Computed values

Formula; Space group; System; Functional; Result; measured
(10-10) hcp Fe surface; -; -; DFT-r2SCAN; work function 5.12 eV; Fe (Im-3m): work function 4.63 eV (photoelectric threshold)
(101) Ni6GeB2 surface; Immm; spin-paired calculation; DFT-r2SCAN; surface energy 2.03 J/m²; -
NaFe10Co12Bi2; P4/mmm; -; DFT-r2SCAN; bulk modulus 99 GPa; -
InAl2Sb3; Cmc21; -; DFT-r2SCAN; energy of formation -0.25 eV per atom; -
CsIn4As3S2; P-4m2; -; r2SCAN+rVV10; calculated band gap 0.69 eV; -
(11-20) delta-Ni2Al3 surface; P-3m1; spin-paired calculation; DFT-r2SCAN; surface energy 1.88 J/m²; -
Ta2NiRh2Ir3; P-4m2; -; DFT-r2SCAN; bulk modulus 310 GPa; -
WO3; R3; -; DFT-r2SCAN; net moment 0.00 μB per atom; -